Computed values

| crystal | symmetry | functional | DOS within ~0.2 eV of E$_{F}$ [states/eV per atom] |
|---|---|---|---|
| PtZn2Ga | P4/mmm | vdW-DF3-opt1 | 0.237 |